Computed values

* orthorhombic silicon monophosphide [Cmc2<sub>1</sub>]: B3LYP (remark: it relaxed far from the starting structure) formation enthalpy -0.19 eV per atom [lab value: formation enthalpy -61.9 kJ/mol (298 K)]
* cubic perovskite barium metastannate: optB86b-vdW formation enthalpy -2.41 eV per atom
* InNbO4 [P2/c]: HSE06 formation enthalpy -2.33 eV per atom
* monoclinic bismuth iron molybdate: r2SCAN+rVV10 formation enthalpy -1.83 eV per atom
* orthorhombic calcium silicon nitride: vdW-DF-cx formation enthalpy -1.40 eV per atom
* monoclinic CuBaB<sub>2</sub>O<sub>5</sub> [C2]: PBE+D3 formation enthalpy -2.21 eV per atom
* monoclinic SnCdNa<sub>2</sub>S<sub>4</sub> [C2]: optB88-vdW formation enthalpy -0.86 eV per atom
* B1 cerium(III) nitride: LAK formation enthalpy -1.63 eV per atom [lab value: formation enthalpy -326.6 kJ/mol, or -1.692 eV/atom (298 K)]
* heazlewoodite (nickel subsulphide): vdW-DF3-opt2 formation enthalpy -0.43 eV per atom [lab value: formation enthalpy -47.5 kcal/mol, or -0.412 eV/atom (298 K, H2-H2S equilibrium)]
* monoclinic lead(II) metasilicate (PbSiO<sub>3</sub>) [P2/c]: HSEsol formation enthalpy -2.28 eV per atom [lab value: formation enthalpy -273.83 kcal/mol (alamosite)]
* Ca10Ge16B6O51 [Pba2]: HSEsol formation enthalpy -2.40 eV per atom
* hafnium tin carbide MAX phase [P6<sub>3</sub>/mmc]: r2SCAN+rVV10 formation enthalpy -0.87 eV per atom
* perovskite YTiO3 [Pnma]: LDA formation enthalpy -3.60 eV per atom
* tetragonal platinum manganese (MnPt) [P4/mmm]: PET-OMATPES (a learned potential that was trained on r2SCAN), at its own relaxed structure and not DFT's formation enthalpy -0.74 eV per atom
* orthorhombic caesium thiocyanate (CsSCN) [Pnma]: r2SCAN0 formation enthalpy -0.55 eV per atom [lab value: formation enthalpy -50 kcal/mol (298 K, thiocyanate)]
* Sc5Sn3 [P63/mcm]: HSE06+D3 formation enthalpy -0.86 eV per atom
* orthorhombic NaGe<sub>3</sub>P<sub>3</sub> [Pmc2<sub>1</sub>]: revTPSS formation enthalpy -0.20 eV per atom
* monoclinic GaTe [C2/m]: PET-OMat (a learned potential that was trained on PBE), at its own relaxed structure and not DFT's formation enthalpy -0.37 eV per atom [lab value: formation enthalpy -78.8 kJ/mol (298 K, calorimetry)]
* beta-NaFeO2-type lithium selenogallate: rev-vdW-DF2 formation enthalpy -0.90 eV per atom
* monoclinic europium oxysulfate (Eu<sub>2</sub>O<sub>2</sub>(SO<sub>4</sub>)) [C2/c]: r2SCANh formation enthalpy -2.59 eV per atom
* orthorhombic SnMgSrSe<sub>4</sub> [Fdd2]: BLYP formation enthalpy -1.16 eV per atom
* FeB-type NiY: LDA formation enthalpy -0.45 eV per atom
* Ruddlesden–Popper Ti<sub>2</sub>Sr<sub>3</sub>O<sub>7</sub>: revPBE formation enthalpy -2.92 eV per atom
* Ag2PdO2 [Immm]: vdW-DF2 formation enthalpy -0.41 eV per atom
* orthorhombic PdK<sub>2</sub>Se<sub>10</sub> [Pbam]: vdW-DF3-opt2 formation enthalpy -0.37 eV per atom
* Mn3O4 [I41/amd]: revTPSS formation enthalpy -1.65 eV per atom [lab value: formation enthalpy -1387 kJ/mol (298 K)]
* marokite (Mn<sub>2</sub>CaO<sub>4</sub>): BLYP formation enthalpy -2.25 eV per atom
* KB3O5 [P21/c]: HSE06 formation enthalpy -2.52 eV per atom [lab value: K2B6O10 (phase not stated): formation enthalpy -1107.4 kcal/mol (polycrystal, 298 K, solution calorimetry)]
* YNiAl [P-62m]: HSE06+D3 formation enthalpy -0.66 eV per atom
* tetragonal uranium tetraboride (UB<sub>4</sub>) [P4/mbm]: MS2 formation enthalpy -0.41 eV per atom [lab value: formation enthalpy -245.7 kJ/mol, or -0.5093 eV/atom (298 K)]
* tetragonal dinickel boride (Ni<sub>2</sub>B) [I4/mcm]: revPBE+D3 formation enthalpy -0.35 eV per atom [lab value: formation enthalpy -63.8 kJ/mol, or -0.22 eV/atom (tetragonal, 298 K)]
* K3Mo10O30 [C2/m]: r2SCAN formation enthalpy -2.17 eV per atom